| Compound | Space group | Case | Theory | Remark | Result |
|---|---|---|---|---|---|
| La-Ir-Zn-Pd compound La₂Ir₂ZnPd | C2/m, No. 12 | - | r²SCAN+SOC | - | density of electronic states g(E) within roughly 0.4 eV on either side of the Fermi level 0.481 states/eV per atom; mixing energy relative to LaIrPd and LaIrZn in the Imma structure -60.48 meV atom⁻¹ |
| SnSi15 | P3m1 | neutral Si vacancy (site 11 of 15), 64-atom cell | r2SCAN | - | density of electronic states g(E) within roughly 0.4 eV on either side of the Fermi level 0.089 states/eV per atom |
| Sc3SiS2 | C2/m | - | LDA | - | density of electronic states g(E) within roughly 0.4 eV on either side of the Fermi level 0.341 states/eV per atom |
| HfS₂SnTe₂ | P3̄m1, No. 164 | neutral tin antisite on the hafnium site, cell size N_atoms = 24 | vdW-DF2 | - | density of electronic states g(E) within roughly 0.4 eV on either side of the Fermi level 0.364 states/eV per atom |
| SrLaCu2As2 | P-3m1 | Ba substituting for Sr, 1 in 4 | HSE06 | - | density of electronic states g(E) within roughly 0.4 eV on either side of the Fermi level 0.304 states/eV per atom |
| CCr₂Ga MAX phase | P6₃/mmc, No. 194 | substitutional cobalt impurity at the chromium site, sublattice concentration 1/16 | r2SCAN | doubtful: the cell isn't fully relaxed | density of electronic states g(E) within roughly 0.4 eV on either side of the Fermi level 0.706 states/eV per atom; near-EF spin polarization 46.31 %; net spin magnetic moment per cell 28.24 Bohr magnetons; largest atomic spin magnetic moment 2.227 Bohr magnetons |
| Ir-Au-Zn compound Ir₂AuZn₃ | C2/m, No. 12 | - | r²SCAN+SOC | - | density of electronic states g(E) within roughly 0.4 eV on either side of the Fermi level 0.225 states/eV per atom |
| Mg-Au-Zn compound Mg₃AuZn₈ | Cm, No. 8 | neutral gold antisite on the zinc site (site 3 of 4), cell size N_atoms = 36 | HSE03 | - | density of electronic states g(E) within roughly 0.4 eV on either side of the Fermi level 0.212 states/eV per atom |
| MnNi5P | P4/mmm | - | PBEsol | - | density of electronic states g(E) within roughly 0.4 eV on either side of the Fermi level 0.613 states/eV per atom; near-EF spin polarization 38.12 %; largest atomic spin magnetic moment 3.325 Bohr magnetons |
| Zr4InGeN2 | P-6m2 | neutral N vacancy, 32-atom cell | HISS | - | density of electronic states g(E) within roughly 0.4 eV on either side of the Fermi level 0.388 states/eV per atom |
| FeAgCuO4 | C2/c | - | AM05 | - | density of electronic states g(E) within roughly 0.4 eV on either side of the Fermi level 0.524 states/eV per atom; near-EF spin polarization -35.23 %; largest atomic spin magnetic moment 1.928 Bohr magnetons |
| zirconium nickel silicide (ZrNi₂Si₂) | I4/mmm, No. 139 | substitutional gallium impurity at the silicon site, x_Ga = 10% | LDA | - | density of electronic states g(E) within roughly 0.4 eV on either side of the Fermi level 0.634 states/eV per atom |
| ordered Sr₀.₅Ca₀.₅ZrN₂ | Imma, No. 74 | - | optB86b-vdW | - | density of electronic states g(E) within roughly 0.4 eV on either side of the Fermi level 0.191 states/eV per atom |
| rock-salt HgTe | - | - | SCAN+rVV10 | - | density of electronic states g(E) within roughly 0.4 eV on either side of the Fermi level 0.505 states/eV per atom |
| La-Ce-Sn-Bi compound La₂CeSn₃Bi₆ | C2/m, No. 12 | - | PBEsol+SOC | - | density of electronic states g(E) within roughly 0.4 eV on either side of the Fermi level 1.004 states/eV per atom |
| CaRh6Ge3Sb | P-6m2 | - | optB88-vdW | - | density of electronic states g(E) within roughly 0.4 eV on either side of the Fermi level 0.410 states/eV per atom |
| As₄BGa₃ | P3m1, No. 156 | neutral boron monovacancy, cell size N_atoms = 32 | r2SCAN | - | density of electronic states g(E) within roughly 0.4 eV on either side of the Fermi level 0.163 states/eV per atom |
| ordered Zr₀.₅Ti₀.₅Te₂ | P2/m, No. 10 | - | r²SCAN+SOC | - | density of electronic states g(E) within roughly 0.4 eV on either side of the Fermi level 0.414 states/eV per atom |
| platinum silicide (Pt₂Si₃) | P6₃/mmc, No. 194 | substitutional rhodium impurity at the platinum site, x_Rh = 25% | r²SCAN+D3(BJ)-ATM+SOC | - | density of electronic states g(E) within roughly 0.4 eV on either side of the Fermi level 0.253 states/eV per atom |
| YRe4Si2 | P42/mnm | Ge substituting for Si, 1 in 8 | rev-vdW-DF2 | - | density of electronic states g(E) within roughly 0.4 eV on either side of the Fermi level 0.479 states/eV per atom |
| Ti-Nb-Al compound TiNb₂Al₉ | Fmmm, No. 69 | neutral oxygen in an interstitial position, cell size N_atoms = 36 | r2SCAN | - | density of electronic states g(E) within roughly 0.4 eV on either side of the Fermi level 0.290 states/eV per atom |
| Rh2NiZn4 | I4/mmm | - | PBEsol | - | density of electronic states g(E) within roughly 0.4 eV on either side of the Fermi level 0.261 states/eV per atom |
| Sc-Pd-Cu compound Sc₂PdCu | Fm3̄m, No. 225 | neutral palladium monovacancy, cell size N_atoms = 32 | HSE06 | - | density of electronic states g(E) within roughly 0.4 eV on either side of the Fermi level 0.555 states/eV per atom |
| Ba2Ga3Sn5 | C222 | Sb substituting for Sn (site 1 of 4), 1 in 15 | optB88-vdW | - | density of electronic states g(E) within roughly 0.4 eV on either side of the Fermi level 0.422 states/eV per atom |